DFT results

B3LYP-D4/C-PCM gives the aqueous cleavage of the Si-Si bond of SiH(OH)-SiH2 in the ring SiH(OH)(SiH2)5 (a cluster model of amorphous silicon) by F⁻ (3 extra explicit H2O, [etchant] = 1 M, associative pathway) (remark: this method missed its lab check; rough, as its top isn't a saddle) an increase in Gibbs energy at 25 °C across the pair of points setting the barrier in ωB97M-V of 72.8 kJ/mol.